Crystal; Symmetry; Method; ΔE_mix vs. P-4m2 MgHgTe2 and P-4m2 MgHgSe2 [meV atom⁻¹]
MgHgTeSe; Pmm2; MS0; 12.66